First-principles data

formula, case, method, remark, result
Ti–O bond cleavage in TiF3-OTi(OH)3 (a cluster model of TiO2) by HF together with H3O⁺ in aqueous solution, "microsolvated by 3 additional H2O, c(preassociated etchant) = 1 mol/L, entering ligand first adds to the metal center", ωB97M-V/C-PCM//B3LYP-D4, "this method missed its lab check; the change with temperature is unreliable; the metal has fewer neighbors than in many solids, so may react far more easily than its film; the metal may hold too few waters; ωB97M-V's barriers on metals are below measured ones; forms with a further bridge, which can be much lower, were left out", lg(k/s⁻¹) per bond from Eyring theory at 80 °C and c(preassociated etchant) = 1 mol/L 6.4
aqueous cleavage of the B-O bond of [B(OH)3-OSiH3]⁻ (a cluster model of borosilicate glass) by F⁻, "explicit solvation by 3 extra waters, 1 molar etchant, dissociative channel", PBE0-D3(BJ)/SMD//B3LYP-D4, this method missed its lab check; the change with temperature is unreliable; continuum solvation is poor at so high a charge, common logarithm of the transition-state theory (TST) rate per bond per second in 1 molar etchant at 80 °C 2.6
aqueous cleavage of the Si-O bond of SiH2(OH)-OSiH3 (a cluster model of hydrogen silsesquioxane) by acid hydrolysis with H3O⁺, "extra explicit waters: 3, etchant: 1 M, mechanism: associative", DLPNO-CCSD(T)/CBS//B3LYP-D4 plus ωB97M-V/SMD solvation, "this method missed its lab check; the change with temperature is unreliable; probably too high, as the hydronium must stay beside the bond", common logarithm of the transition-state theory (TST) rate per bond per second in 1 molar etchant at 80 °C -1.2; common logarithm of the transition-state theory (TST) rate per bond per second in 1 molar etchant at 160 °C -0.4
HF attack on a Ga(OH)2(H2O)-AsH2 cluster representing GaAs with Ga–As bond rupture in aqueous medium, "3 additional explicit water molecules, 1 M etchant, pathway in which the metal first binds the incoming group", r2SCAN-D4/SMD//B3LYP-D4, "this method missed its lab check; the change with temperature is unreliable; the metal has fewer neighbors than in many solids, so may react far more easily than its film; the metal may hold too few waters; ωB97M-V's barriers on metals are below measured ones", common logarithm of the transition-state theory (TST) rate per bond per second in 1 molar etchant at 80 °C 2.7